First-principles data

bare Ru(0001) slab, reaction [I]* + Ru(EtCp)2 → EtCp* + [I]Ru(EtCp) (Ru(EtCp)2 = bis(ethylcyclopentadienyl)ruthenium) at a full inhibitor layer of iodoethane (bound by EtI → C2H4* + I* + ½ H2; 2.5 per nm²), A = 1.57 nm² per cell / r²SCAN+rVV10 (remark: not checked against measurements) / E(separated products) − E(separated reactants) 3.25 eV
BH2Cl(ads) → BHCl(ads) + H(ads) on the Mo(110) surface / optB88-vdW//rev-vdW-DF2 (remark: not checked against measurements) / surface reaction energy ΔE, each adsorbate in its own cell 0.02 eV